First-principles data

PBEsol run on WNi₄Al₃ [No. 139], -1% uniaxial strain along [001] finished: mean atomic volume = 12.2 Å³ per atom